At the r2SCAN meta-GGA level, Ba₃CdNb₂O₉ [P3̄m1] shows a volume of 15 Å³/atom.
At the Boltzmann equation in r2SCAN, with Ba's mass set to 40 level, BaSiN₂ [Cmce] (temperature: 300, mass of: Ba, mass: 40.0) shows a mean lattice thermal conductivity at 300 K by the Boltzmann equation in r2SCAN, with one element's mass changed of 9.60 W/(m K), a lattice thermal conductivity in its best direction at 300 K by the Boltzmann equation in r2SCAN, with one element's mass changed of 12.20 W/(m K), a lattice thermal conductivity in its worst direction at 300 K by the Boltzmann equation in r2SCAN, with one element's mass changed of 5.61 W/(m K), a ratio of the best direction's lattice thermal conductivity to the worst's at 300 K by the Boltzmann equation in r2SCAN, with one element's mass changed of 2.17, a mean lattice thermal conductivity with one isotope of each element at 300 K by the Boltzmann equation in r2SCAN, with one element's mass changed of 9.65 W/(m K) and a mean width of the phonons, as a share of their frequency, at 300 K by the Boltzmann equation in r2SCAN, with one element's mass changed of 1.10 %.
According to r2SCAN meta-GGA, Ag₂MgSiTe₄ [I4̄2m] has a density of 5.16 g/cm³, an energy above competing phases of 18 meV/atom and a cohesive energy of 2.98 eV/atom.
At the r2SCAN+D4 level, Sb₃AsTe₆(101̄7) surface [R3m] shows a surface energy of 0.3 J/m2.
According to r2SCAN meta-GGA, Ti₃Se₄ [C2/m] (remark: the magnetic order is undecided) has a net moment of 0.0 μB/atom.
At the r2SCAN meta-GGA level, Li₂ThCl₆ [P3̄1m] shows a shear modulus of 15 GPa and a Young's modulus of 38 GPa.
According to r2SCAN+rVV10, K3GdI6 [P21/c] has a shear modulus of 5 GPa and a Young's modulus of 13 GPa.
According to r2SCAN0, ScNb₂O₆ [P4₂/mnm] has a theoretical band gap of 2.2 eV.